Simulation summary

Within GGA-PBEsol, ZrTiNb2N4 [C2/m] (-1% uniaxial strain along [100]) is found to have an electronic density of states near the Fermi level (within about 0.2 eV) of 0.331 states/eV per atom.
Within PBEsol+SOC, hexagonal Cu2HP [P-6m2, No. 187] (6 GPa) is found to have an electronic density of states near the Fermi level (within about 0.2 eV) of 0.342 states/eV per atom and an avg. Fermi velocity vF of 6.703 10⁵ m/s.
When unstrained AlFe3 (D03, Fm-3m) is measured, the ordered moment is 1.46 μB (for Fe, 298 K, A site, neutron diffraction). D03-ordered AlFe3 (with the lattice vectors of Fe3Ga) was studied in r²SCAN, where its electronic density of states near the Fermi level (within about 0.2 eV) equals 0.955 states/eV per atom, its avg. Fermi velocity vF equals 3.026 10⁵ m/s, its spin polarisation of the electronic states near the Fermi level equals -64.93 % and its maximum site-projected spin moment equals 2.615 μB.
monoclinic Co2IrRh [Cm, No. 8] (uniaxial [010] strain of +2%) was studied in optB88-vdW, where its electronic density of states near the Fermi level (within about 0.2 eV) equals 1.462 states/eV per atom, its avg. Fermi velocity vF equals 3.083 10⁵ m/s, its spin polarisation of the electronic states near the Fermi level equals -8.14 % and its maximum site-projected spin moment equals 1.124 μB.
Within r²SCAN, ZrAl3-type Pd3In [I4/mmm] (started as I4/mmm (form 1)) (remark: doubtful) is found to have an electronic density of states near the Fermi level (within about 0.2 eV) of 0.270 states/eV per atom.
Within GGA-PBE, tetragonal LuNi2Si2 [I4/mmm, No. 139] is found to have an electronic density of states near the Fermi level (within about 0.2 eV) of 0.592 states/eV per atom.
Within LDA+SOC, tetragonal NiSe [P42/mmc, No. 131] (remark: doubtful: the average over energy may be far from the value at the Fermi level itself, and can even change the other way) is found to have an electronic density of states near the Fermi level (within about 0.2 eV) of 0.717 states/eV per atom.
Within PBE+D3(BJ), NaIn [Fd-3m] is found to have an electronic density of states near the Fermi level (within about 0.2 eV) of 0.227 states/eV per atom and an avg. Fermi velocity vF of 7.412 10⁵ m/s.
Within GGA-PBEsol, trigonal C2Ge2NbSi3 [P3m1, No. 156] is found to have an electronic density of states near the Fermi level (within about 0.2 eV) of 0.443 states/eV per atom.
RhCo3 [Cmmm] was studied in GGA-PBEsol, where its electronic density of states near the Fermi level (within about 0.2 eV) equals 1.328 states/eV per atom, its avg. Fermi velocity vF equals 2.823 10⁵ m/s, its spin polarisation of the electronic states near the Fermi level equals -56.58 % and its maximum site-projected spin moment equals 1.908 μB.
tetragonal C2Fe3Ga2Mo3 [P-4m2, No. 115] was studied in WC, where its electronic density of states near the Fermi level (within about 0.2 eV) equals 0.841 states/eV per atom, its spin polarisation of the electronic states near the Fermi level equals -25.23 % and its maximum site-projected spin moment equals 1.736 μB.
Hf3NbN4 [Cmmm] was studied in r²SCAN, where its electronic density of states near the Fermi level (within about 0.2 eV) equals 0.346 states/eV per atom.
Within r²SCAN, tetragonal InPdSi [I4mm, No. 107] is found to have an electronic density of states near the Fermi level (within about 0.2 eV) of 0.399 states/eV per atom.
tetragonal Cd3S2Se2Zn [I4/mmm, No. 139] was studied in DFT-LDA (remark: doubtful), where its electronic density of states near the Fermi level (within about 0.2 eV) equals 0.172 states/eV per atom.
Within DFT-LDA, trigonal CHfNW [P3m1, No. 156] is found to have an electronic density of states near the Fermi level (within about 0.2 eV) of 0.358 states/eV per atom and an avg. Fermi velocity vF of 3.694 10⁵ m/s.
Within GGA-PBE, TiCrC2 [R-3m] (+3% uniaxial strain along [11-20], other dimensions held) (remark: doubtful) is found to have an electronic density of states near the Fermi level (within about 0.2 eV) of 0.576 states/eV per atom, an avg. Fermi velocity vF of 2.560 10⁵ m/s, a strain energy of 12.94 meV/atom and a uniaxial stress σ (positive in tension) of 14.48 GPa.